Computed values

crystal & symmetry & system & functional & remark & density of states within about 0.4 eV of the Fermi energy [states/eV per atom] & degree of spin polarisation around EF [%] & largest on-site spin moment [μ_B] \\
\hline
Ni7 Pd5 & #65 & at the lattice parameters of Co5Ni7 & hybrid DFT (HSE06) & doubtful: the cell isn't fully relaxed & 0.333 & -30.37 & 1.264 \\